ordered Hf$_{2.5}$Zr$_{0.5}$Co$_{2}$ (space group P4/mmm) by PBEsol => volume 16 Å³/atom
LaHf$_{2}$Pd$_{9}$ (space group P4/mmm), Pt$_\text{Pd}$ center (site 1 of 4), on 1 of 18 sublattice sites by r2SCAN+SOC (remark: doubtful: it includes the strain energy of another functional's geometry) => substitution energy -0.1 eV
Si$_{2}$CGe (space group Pmc2$_{1}$), neutral V$_\text{C}$ center (site 2 of 2), relative to the pure elements, supercell of 32 atoms by MACE-MPA-0 (machine-learned potential) (remark: doubtful: it relaxed to a cell whose proportions differ from the given one's by over 8%) => formation energy 0.5 eV
NbNi$_{2}$ (space group P6$_{3}$/mmc) by BEEF-vdW (remark: doubtful: it includes the strain energy of another functional's geometry) => formation energy -0.2 eV/atom
NbW$_{3}$Se$_{5}$Te$_{3}$ (space group P3m1) by v2-sregTM => density of states within about 0.4 eV of the Fermi level 0.260 states/eV per atom
Ti$_{3}$Ir$_{2}$Ge$_{3}$ (space group P-62m), (10-10) slab, slab thickness = 6.1 Å by HSE06 => density of states within about 0.2 eV of the Fermi level 0.501 states/eV per atom
FeAuSb$_{4}$ (space group P2$_{1}$/c), (010) slab, slab thickness = 12.8 Å by HSE12 => density of states within about 0.2 eV of the Fermi level 0.244 states/eV per atom, spin polarisation near the Fermi level 30.55 %, largest spin moment on one atom 2.683 μB
Zn$_{2}$Si$_{2}$PSbAs$_{2}$ (space group C2) by r2SCAN (remark: doubtful: it includes the strain energy of another functional's geometry) => formation energy -0.2 eV/atom
Ir5Co (space group P-62m) by PBEsol (remark: not the ground state) => elastic constant C12 204.9 GPa, elastic constant C13 243.3 GPa, elastic constant C33 584.5 GPa, elastic constant C44 101.5 GPa, Poisson's ratio (Hill average) 0.319, longitudinal speed of sound in a polycrystal 5.095 km/s
CaZnGe (space group P6$_{3}$/mmc), (11-20) slab, slab thickness = 4.2 Å by r2SCAN+rVV10 => surface energy 1.2 J/m2
ScTiCu$_{4}$Al$_{2}$ (space group I4$_{1}$/amd), (110) slab, slab thickness = 10.7 Å by PBEsol => surface energy 1.9 J/m2
WP2 (space group C2/m), V substituting for W, 8.33% V by r2SCAN => density of states within about 0.4 eV of the Fermi level 0.322 states/eV per atom
TaMo15 (space group Pm-3m), neutral Ta-on-Mo antisite (site 1 of 4), 32-atom cell, Ta-rich by PBEsol => formation energy -0.6 eV
CdSbO$_{2}$Cl (space group P2$_{1}$/m), (010) slab, slab thickness = 10.0 Å by HISS+SOC => calculated smallest direct gap 4.133 eV
ordered SrAl$_{0.75}$In$_{0.25}$ (space group Pm) by WC (remark: doubtful: the cell and its end members may not have kept one structure) => energy of mixing from SrAl and SrIn in the R-3m structure 21.82 meV/atom
MoPt$_{2}$ (space group Immm) by PET-MAD-S 1.6 (machine-learned potential) => formation energy -0.4 eV/atom